Computed values

Calculations on a Zn atom (neighbours O at 1.93, 1.98, 2.02 and 2.40 Å; nearest metal Zn at 2.98 Å; 2.41 Å from the defect) at interstitial H (charge +1; as a hydroxyl; nearest metals Zn at 2.3 Å, Zn at 2.4 Å, Zn at 2.5 Å, Zn at 2.6 Å and Zn at 3.1 Å) in amorphous InZnO_x (In/Zn = 1/5) with r2SCAN (remark: not checked against measurements; a learned potential made the glass; without the cell's charged background, about 0.2 eV higher per unit of positive charge; with the core hole its sign may differ) yield a Zn 1s XPS binding energy shift (initial-state approximation) referenced to the mean of all Zn sites in the defect-free film of 0.73 eV and a Zn 1s binding energy shift in the initial-state approximation, relative to the same atom without the defect of 0.45 eV.

With rev-vdW-DF2, we obtain for the band of the bend of CH bonded to two C and Hf (mixed with the C-C stretch of CH bonded to two C and Hf; the highest in wavenumber of 6 such; one mode per cell) at the reacting site after the step Si-H* + Hf(MeCp)2Me(OMe) → Si-Hf(MeCp)2(OMe)* + CH4 on 2×1-reconstructed (100) face of silicon with one hydrogen atom chemisorbed on every dimer atom (1.2 nm² cell) (remark: not checked against measurements; the product may have lower forms) an IIR per cell (E ⊥ surface) of 0.0 km/mol.

With PBEsol, we obtain for a single Zn adatom on diamond(111) passivated by one H per top-layer C atom (remark: the same calculation in r2SCAN+rVV10 missed its lab check on barriers; a barrier under about 0.01 eV isn't resolved) an Ed (hopping, easiest direction) of 0.002 eV.

Calculations on an O atom (bonded to 3 Al at 1.79 to 1.85 Å; 2.5 Å from the defect's centre; 5.3 Å into the amorphous Al2O3 from the other interface) at an O vacancy (charge 0; 5.2 Å into the amorphous Al2O3 from the interface) in a stack of a-Al2O3-coated a-In3GaZn2O8 with PBEsol ΔSCF on HSE06 geometries (remark: atoms' shifts narrowly missed their lab check; one small model of the interface) yield an O 1s binding energy shift with respect to the same atom without the defect of 0.01 eV, an initial-state O 1s binding energy shift relative to the same atom in the defect-free structure of 0.40 eV and a final-state (screening) contribution to the O 1s binding energy shift relative to the same atom in the defect-free structure of -0.39 eV.